Calculated properties

With r2SCAN+rVV10, we obtain for SiCl$_{4}$ on dehydrated amorphous SiO$_{2}$ with strained, exposed Si and 1.4 free OH/nm² (coverage 0.69 per nm², reacted: split into SiCl3 (on O) and Cl (on Si), 1 Si-Cl bond opened) (remark: this method missed its lab check; one small patch, and a learned potential made the glass; the surface is metastable, as it has a lower form; other products may be lower) an energy change on reactive adsorption of the gas-phase molecule (negative if exothermic) of -3.35 eV.
With rev-vdW-DF2//r2SCAN+rVV10, we obtain for CF$_{3}$COOH adsorption on Si(100)-2×1 with a single Cl on each atom of every dimer (coverage 0.85 per nm², reacted: 1 of its O on 1 Si, 1 of its C on 1 Si, inserted into a surface bond, and in the surface 1 Si-Si bond opened) (remark: not checked against measurements; other products may be lower) an energy change on reactive adsorption of the gas-phase molecule (negative if exothermic) of -0.22 eV.